r²SCAN run on 3C-silicon carbide (F-43m, No. 216), point defect Re_C finished: shortest Re–Si bond length, q = 0 = 2.18 Å, off-center displacement of Re (charge state 0) = 1.01 Å